Simulation summary

We ran r²SCAN+rVV10 on CdCu2SSe3Sn in Cm, #8 (+1% [010] uniaxial strain) and found that its E(ε) − E(0) is 0.499 meV per atom and its uniaxial normal stress (compression negative) is 0.683 GPa.

We ran PET-OMAD-S (machine-learned potential) on Al3PSb2 in P3m1 (-0.8% uniaxial strain along [0001]) and found that its E(ε) − E(0) is 0.550 meV per atom and its uniaxial normal stress (compression negative) is -0.834 GPa.